Calculated properties

We ran HSE06+D3(BJ) on C5H4N2O2 (P21/m) (at 1 GPa) and found that its lowest optical phonon at the zone centre (negative if imaginary) is 44.24 cm⁻¹.

When LiIn2Se3I (Cm) is calculated with PET-OMAD-S (machine-learned potential), the lowest optical phonon at the zone centre (negative if imaginary) is 24.69 cm⁻¹.

We ran MACE-MPA-0 (machine-learned potential) on monoclinic Ca3La6BC2Pb3 (C2/m) and found that its lowest optical phonon at the zone centre (negative if imaginary) is 25.11 cm⁻¹.

We ran DFT-HSE06 on V6RhPd (Pm-3) and found that its lowest optical phonon at the zone centre (negative if imaginary) is 144.7 cm⁻¹.

When MgY3Ga2 (P4/mmm) is calculated with DFT-PBEsol, the lowest optical phonon at the zone centre (negative if imaginary) is 82.02 cm⁻¹.

When monoclinic Cr2HfZr2S8 (C2/m) is calculated with PET-OMat-S (machine-learned potential), the lowest optical phonon at the zone centre (negative if imaginary) is 91.68 cm⁻¹.

We ran MACE-MPA-0 (machine-learned potential) on Y3C2 (R-3m) and found that its lowest optical phonon at the zone centre (negative if imaginary) is 72.27 cm⁻¹.

When TiCo3Pt5 (Imm2) is calculated with EAM (force field), the lowest optical phonon at the zone centre (negative if imaginary) is 93.54 cm⁻¹.

We ran MACE-MPA-0 (machine-learned potential) on cubic HfZrOsCo (F-43m) and found that its lowest optical phonon at the zone centre (negative if imaginary) is 130.8 cm⁻¹.

When rhombohedral In2MoWN6 (R3) is calculated with DFT-PBEsol, the lowest optical phonon at the zone centre (negative if imaginary) is 128.4 cm⁻¹, the mean electronic relative permittivity is 12.31, the onset of strong absorption (10 per μm) is 1.878 eV, the reflectance at 589 nm is 45.79 %, the refractive index at 589 nm is 4.924 and the refractive index at 193 nm is 1.889.

When C4H6I2N2Zn (Cmcm) (at 8 GPa) is calculated with HSE06+D3(BJ), the lowest optical phonon at the zone centre (negative if imaginary) is -339.3 cm⁻¹.

When orthorhombic TiNi5 (Cmmm) is calculated with DFT-HSE06, the lowest optical phonon at the zone centre (negative if imaginary) is 173.9 cm⁻¹.